We ran optB88-vdW//r2SCAN+rVV10 on thiophene adsorbed on methylated a-SiO2 representing SiOCH, with surface densities of 2.8 nm⁻² for Si-CH3 and 1.4 nm⁻² for OH (1.45 nm² periodic slab model) (remark: not checked against measurements; one patch of a glass that a learned potential made; the slab may have a lower form) and found that its non-dissociative adsorption energy (negative if bound) is -0.72 eV.